transition-state theory on r²SCAN+rVV10 run on amorphous SiO2 surface with an OH density of 4.1 nm⁻², reaction O-[C3H9Si]* + Ru(acac)2(CO)2 → O-Ru(acac)(CO)2* + [C3H9Si]acac (Ru(acac)2(CO)2 = bis(acetylacetonato)dicarbonylruthenium) at a full inhibitor layer of (dimethylamino)trimethylsilane (bound by SiMe3(NMe2) + H* → SiC3H9* + C2H7N; 2.8 per nm²), less one molecule per cell,, surface cell area 1.45 nm², p = 10 Pa (remark: not checked against measurements; a higher saddle may lie on the way; crowded by its periodic images; one patch of a glass that a learned potential made; the slab has a lower form; with estimated vibrations) finished: log10 of the prefactor of the reaction from the adsorbed state in s⁻¹ (250 °C) = 11.1, log10 of the rate constant of the reaction from the adsorbed state in s⁻¹ (250 °C) = -18.1
transition-state theory on r²SCAN+rVV10 run on ZnO(0001) (wurtzite, hydroxylated, bridging OH 5.6/nm²), reaction O-H* + Hf(NMe2)4 → O-Hf(NMe2)3* + HNMe2 (Hf(NMe2)4 = tetrakis(dimethylamido)hafnium) at a full inhibitor layer of aniline (bound by aniline + OH* → C6H6N* + H2O; 4.9 per nm²), less one molecule per cell,, surface cell area 1.44 nm², p = 10 Pa (remark: not checked against measurements; from a constrained structure, not a true saddle; its electronic state is in doubt; the polar slab has an unscreened field; with estimated vibrations) finished: log10 of the prefactor of the reaction from the adsorbed state in s⁻¹ (250 °C) = 7.7, log10 of the rate constant of the reaction from the adsorbed state in s⁻¹ (250 °C) = -28.0
transition-state theory on r²SCAN+rVV10 run on amorphous HfO2 surface with an OH density of 6.7 nm⁻², reaction O-H* + HfCpCl3 → O-HfCl3* + CpH (HfCpCl3 = trichloro(cyclopentadienyl)hafnium) at a full inhibitor layer of butanethiol (bound by BuSH + OH* → C4H9S* + H2O; 3.3 per nm²), less one molecule per cell,, surface cell area 1.19 nm², p = 10 Pa (remark: not checked against measurements; one patch of a glass that a learned potential made; with estimated vibrations) finished: log10 of the prefactor of the reaction from the adsorbed state in s⁻¹ (250 °C) = 12.6, log10 of the rate constant of the reaction from the adsorbed state in s⁻¹ (250 °C) = -2.3
transition-state theory on r²SCAN+rVV10 run on clean W(110), reaction [C5H14NSi]* + Si2Cl6 → Cl* + [C5H14NSi]Si(SiCl3)Cl2* at a full inhibitor layer of (dimethylamino)trimethylsilane (bound by SiMe3(NMe2) → SiC5H14N* + ½ H2; 2.0 per nm²), surface cell area 1.48 nm², p = 10 Pa (remark: not checked against measurements; an unconfirmed saddle; with estimated vibrations) finished: log10 of the prefactor of the reaction from the adsorbed state in s⁻¹ (400 °C) = 12.4
transition-state theory on r²SCAN+rVV10 run on clean Cu(111), reaction HfCp2Me2 → HfC11H13* + CH3* (HfCp2Me2 = bis(cyclopentadienyl)dimethylhafnium) at a full inhibitor layer of pyridine (bound by pyridine → C5H4N* + ½ H2; 4.7 per nm²), less one molecule per cell,, surface cell area 1.48 nm², p = 10 Pa (remark: not checked against measurements; a surface atom is drawn up, over an unknown barrier; from a constrained structure, not a true saddle; with estimated vibrations) finished: log10 of the prefactor of the reaction from the adsorbed state in s⁻¹ (250 °C) = 12.0, log10 of the rate constant of the reaction from the adsorbed state in s⁻¹ (250 °C) = -24.2
transition-state theory on r²SCAN+rVV10 run on clean Mo(110), reaction [C4H9S]* + InMe3 → Me* + [C4H9S]InMe2* (InMe3 = trimethylindium) at a full inhibitor layer of butanethiol (bound by BuSH → C4H9S* + ½ H2; 5.9 per nm²), less one molecule per cell,, surface cell area 1.54 nm², p = 10 Pa (remark: not checked against measurements; from a constrained structure, not a true saddle; the top may be a constrained point on the way into the layer; with estimated vibrations) finished: log10 of the prefactor of the reaction from the adsorbed state in s⁻¹ (250 °C) = 12.1, log10 of the rate constant of the reaction from the adsorbed state in s⁻¹ (250 °C) = 3.4
transition-state theory on r²SCAN+rVV10 run on disordered RuO2 on Ru(0001) with an OH density of 3.8 nm⁻² (ruthenium native-oxide model), reaction Ru(tmm)(CO)3 → Ru(tmm)(CO)2* + CO (Ru(tmm)(CO)3 = tricarbonyl(trimethylenemethane)ruthenium) at a full inhibitor layer of acetic acid (bound by AcOH + OH* → C2H3O2* + H2O; 3.8 per nm²), less one molecule per cell,, surface cell area 1.57 nm², p = 10 Pa (remark: not checked against measurements; from a constrained structure, not a true saddle; one patch of a glass that a learned potential made; the reference layer relaxed to a lower form; the true top may be higher; with estimated vibrations) finished: log10 of the prefactor of the reaction from the adsorbed state in s⁻¹ (250 °C) = 12.8, log10 of the rate constant of the reaction from the adsorbed state in s⁻¹ (250 °C) = 0.5
transition-state theory on r²SCAN+rVV10 run on TiN(111), with a full layer of O in the places of the next N, and H on one O in three, carrying the product of O-H* + MoOF4 → O-MoOF3* + HF, reaction MoOF3* + H2 → MoHF3(OH)*, 0.93 nm² cell, gas at 10 Pa (remark: not checked against measurements; with estimated vibrations) finished: log10 of the prefactor of the reaction from the adsorbed state in s⁻¹ (250 °C) = 9.7, log10 of the rate constant of the reaction from the adsorbed state in s⁻¹ (250 °C) = -5.8